Calculations on F_N near the Al2O3/GaN(0001) interface (Ga-face GaN(0001)/Al2O3, interface no. 1, 4.7 Å on the GaN side) with HISS (remark: one site in one model; shallow levels aren't counted) yield a stable charge with the Fermi level at the VBM of GaN of 2 e and a stable charge with the Fermi level at the CBM of GaN of 0.00 e.